{"formula": "aqueous-phase [AlF3(OH)]−", "case": "tetrahedrally coordinated, S = 0 state", "xc": "B3LYP-D4/C-PCM with no outer waters", "aluminum–fluorine bond length [angstrom]": 1.710, "r(Al-OH) [angstrom]": 1.741}